ruthenium monoaluminide [Pm3̄m, #221], unsupported (111) film with a thickness of 1.12 nm, made, thickness 13 atomic layers, two Al-terminated surfaces, plus an ordered top-side Cl adlayer, areal density 6.5 at./nm²
functional: RPBE on rescaled r2SCAN geometries
remark: not checked against measurements
E_ads per Cl atom (vs. ½ Cl₂, negative = exothermic, ZPE excluded): -2.17 eV

diamond cubic elemental silicon [Fd3̄m, #227], vacancy-oxygen pair (Va_Si–Oᵢ), spin magnetic moments of 0 and 1 μB in charge states 0 and -1, respectively
functional: HISS + one-dimensional multiphonon theory with HSE06 coupling
remark: a lower electronic state was found; such values missed their lab check badly, and real capture can be far faster
direct multiphonon electron capture cross-section at room temperature, charge state 0: 2.8e-15 cm²

the gas-phase ion-pair formation e⁻ + InH2(NHMe) → InH2⁻ + NHMe⁺ (rearranged) + e⁻
functional: ωB97M-V//ωB97X-D3(BJ)
remark: not checked against measurements
0 K thermochemical limit for the reaction: 7.54 eV

HF* → F* + H* on the Si-terminated IrSi(011) surface (b < a < c setting)
functional: r2SCAN+rVV10//rev-vdW-DF2
remark: not checked against measurements
reaction energy at infinite separation of the adsorbed species: -1.96 eV

osbornite (titanium(III) nitride), ruthenium incorporated on the titanium sublattice (RuTi)
functional: RPBE
remark: not checked against measurements
one third of the trace of the isotropic elastic dipole tensor, Tr(P)/3 (positive if the defect expands the lattice): 1.2 eV

amorphous indium zinc oxide with an atomic In:Zn ratio of 2:1, In atom (bonded to 5 O; 3.44 Å from the defect) at interstitial H (charge -1; as H on metal; nearest metals In at 1.8 Å, In at 2.1 Å, In at 2.7 Å, Zn at 3.1 Å and Zn at 3.4 Å)
functional: r²SCAN
remark: such values missed their lab check, which had only other elements; a learned potential made the glass; usually not the lowest form at this charge
¹¹⁵In quadrupolar coupling constant C_Q: 159 MHz
asymmetry parameter of the nuclear quadrupole interaction: 0.78

a free-standing (-101) film of 8 cation layers cut from monoclinic (P21/c) HfO2, with 2 H2O taken up on each face per 35 Å² cell
functional: r2SCAN+rVV10
remark: not checked against measurements; sensitive to the arrangement of H; the k-mesh can miss a band edge
mean electron affinity χ of the two faces, referenced to the bulk conduction band minimum: 2.00 eV

carbon [Fd3̄m, #227], periodically ordered alloy containing 1 N_C per 16 C lattice sites, charge-neutral C₁₅N cell with R3m symmetry, sheared on the (111) plane in the [112̄] direction, remaining stresses relaxed to zero
functional: HSE06 on r2SCAN geometries
remark: not checked against measurements; a rough estimate, from a coarse k-mesh; the cell distorts with no load, and only one orientation of that was followed; earlier instabilities weren't tested
τ_ideal (est. at r2SCAN γ_peak): 38.8 GPa

an extra Li atom in amorphous WO3, Fermi level at mid-gap
functional: DD-PBE0 on r2SCAN geometries
remark: not checked against measurements; a learned potential made the glass
minimum-energy charge state q: 1 e

gas-phase dissociative ionization e⁻ + BMe2Et → BMe2⁺ + C2H5 + 2 e⁻
functional: ωB97M-V//ωB97X-D3(BJ)
remark: not checked against measurements
0 K thermochemical limit for the reaction: 10.18 eV

missing O atom with H added, near the boundary of amorphous Al₂O₃ on amorphous InGa₃Zn₂O₈, distance from interface 1 into the amorphous InGa₃Zn₂O₈: 0.3 Å
functional: r²SCAN
remark: one site in one model; includes a wider rearrangement of the stack; a lower structure may be missing; the passivant doesn't stay bonded at the defect; its depth differs with its charge; not checked against measurements
passivation reaction energy referenced to H₂ molecules, with the Fermi level at mid-gap of amorphous InGa₃Zn₂O₈ (negative = exothermic): -1.59 eV

non-crystalline HfSiO₄, reaction Si-O + H2O → Si-OH + H-O of one molecule with one Si-O bond, single site picked for low TS energy, d(Si–O) = 1.59 Å, attacked Si coordination 4 O, leaving O coordination 1 Si + 1 Hf, ∠Si–O–Hf = 117°
functional: r2SCAN+rVV10
remark: not checked against measurements; a learned potential made the glass; other bonds change too; the search is unsure in glasses with a metal
initial-state energy (molecule next to the bond) referenced to the free gas and the bare glass: -1.80 eV

Ni_Mo defect 3.1 Å beneath the Si-terminated surface of tetragonal MoSi₂(112)
functional: r2SCAN+rVV10 on rescaled rev-vdW-DF2 geometries
remark: the same calculation in rev-vdW-DF2 missed its lab check on pure metals
E_f(Ni_Mo) referenced to solid Mo and FM bulk Ni: 1.56 eV
segregation energy E_seg with respect to the same type of site at a depth of 5.0 Å (negative if this site is favoured): -0.59 eV

uncovered (111) face of CoSi₂ with a terminal silicon–cobalt–silicon trilayer, surface Si atom (bonded to 3 Co and 3 Si, and to C of the adsorbate; level with the adsorbate-free surface's top heavy atom) beside intact adsorbed CH2, coverage = 0.91/nm2
functional: r2SCAN on r2SCAN+rVV10 geometries
atoms-in-molecules (AIM) charge on Si in the ground state: 1.16 e
Q_Bader of Si (final state, incl. core-hole charge): 0.18 e

the reaction SiClF* → SiF* + Cl* on Ni/Si-terminated NiSi(111)
functional: harmonic transition-state theory on r2SCAN+rVV10//rev-vdW-DF2
remark: the same calculation in rev-vdW-DF2 missed its lab check on barriers; no saddle, as the path falls straight to the products
log10 k_fwd (s⁻¹) at 200 °C: 10.5
log10 k_fwd (s⁻¹) at 300 °C: 10.9
log10 k_fwd (s⁻¹) at 400 °C: 11.1
log10 of the reverse rate coefficient in s⁻¹ per surface site at 300 °C, for unit coverages of the reacting species: 2.7

zinc blende ZnSe, titanium incorporated on the zinc sublattice (TiZn)
functional: DD-RSH-CAM
remark: this method missed its lab check
lowest thermodynamically stable charge state: 0.00 e

adsorbed Si₂H₆ + adsorbed I → adsorbed SiH₃SiH₂ + adsorbed HI on Si-terminated NbSi₂(101̄2)
functional: harmonic transition-state theory on RPBE//rev-vdW-DF2
remark: only an estimate, as no saddle converged
log10 of the forward reaction rate per site in s⁻¹ at unit coverages and 200 °C: 0.3
log10 of the forward reaction rate per site in s⁻¹ at unit coverages and 300 °C: 2.6
log10 of the forward reaction rate per site in s⁻¹ at unit coverages and 400 °C: 4.2
log10 of the reverse rate coefficient in s⁻¹ per surface site at 300 °C, for unit coverages of the reacting species: 10.0

amorphous indium gallium oxide with an atomic In:Ga ratio of 2:1, In atom (neighbours O at 2.13, 2.14, 2.16, 2.19 and 2.23 Å; nearest metal Ga at 3.02 Å; 4.88 Å from the defect) at an O vacancy holding one H (charge 0; as H on metal; the missing O was bonded to 2 In and 2 Ga; nearest metals Ga at 1.9 Å, Ga at 2.1 Å, In at 2.2 Å, In at 2.6 Å and Ga at 3.4 Å)
functional: HSE06 on r2SCAN geometries
remark: not checked against measurements; a learned potential made the glass; it may ionize in a larger cell; this method's Ga and In couplings were 30 to 70% too small in two measured radicals; the isotropic part lacks core polarization; this form is never the stable one in HSE06
isotropic hyperfine constant A_iso of ¹¹⁵In: 141 MHz
principal value of A(¹¹⁵In) with the smallest magnitude: 138 MHz
¹¹⁵In HFCC (intermediate-magnitude principal component): 138 MHz
principal hyperfine parameter A_ii of ¹¹⁵In (largest in magnitude): 146 MHz

dissociative ionization of gaseous TeO₂Br₂ into TeOBr₂ + O⁺ + 2 e⁻ by electron impact
functional: r2SCAN-D4//ωB97X-D3(BJ)
remark: not checked against measurements
0 K thermochemical limit for the reaction: 15.85 eV

surface dissociation step SiHF₃* + * → SiF₃* + H* on Si/Ti-terminated Ti₅Si₃(0001)
functional: harmonic transition-state theory on optB88-vdW//rev-vdW-DF2
remark: the same calculation in rev-vdW-DF2 missed its lab check on barriers; the program warned about an electronic state; the barrier may be too low, as DFT didn't follow the whole path; it probably has a faster way to split
log10 k_fwd (s⁻¹) at 200 °C: 10.6
log10 k_fwd (s⁻¹) at 300 °C: 11.1
log10 k_fwd (s⁻¹) at 400 °C: 11.5
log10 of the reverse rate coefficient in s⁻¹ per surface site at 300 °C, for unit coverages of the reacting species: 1.5
log10 γ at 300 °C, γ = reaction probability per gas-surface collision: 0.0

Mo3Al [Pm-3n], Mo vacancy
functional: RPBE
remark: the same calculation in r2SCAN missed its lab check on diffusion in compounds
effective energy of formation of the defect at 300 °C, stoichiometric crystal: 2.96 eV

SiCl₃CH₃ adsorption on Si-terminated MnP-type RhSi(011), axes ordered b < a < c
functional: detailed balance with unit sticking on optB88-vdW//rev-vdW-DF2
remark: the same calculation in rev-vdW-DF2 missed its lab check on binding energies
lg(k_des/s⁻¹) at T = 200 °C: 10.4
lg(k_des/s⁻¹) at T = 300 °C: 11.3
lg(k_des/s⁻¹) at T = 400 °C: 11.9

tetragonal ZrO₂ in P42/nmc with La at 12.5% and Ti at 6.25% of the cation sites and O vacancies at 3.12% of the O sites for charge neutrality, zero external stress, random alloy modelled by one Zr₂₆La₄Ti₂O₆₂ SQS
functional: LDA
remark: not checked against measurements; the tetragonal cell is distorted, and is tetragonal only on average
smallest of the three pseudocubic lattice parameters: 5.092 Å
middle pseudocubic lattice parameter: 5.123 Å
longest pseudocubic lattice parameter: 5.135 Å

gaseous La(iPr-fmd)⁻, doublet, anion of: (N,N'-diisopropylformamidinato)lanthanum
functional: B2GP-PLYP-D3(BJ)//ωB97X-D3(BJ)
remark: spin-contaminated
quartet-state electronic energy with respect to the doublet state: 0.42 eV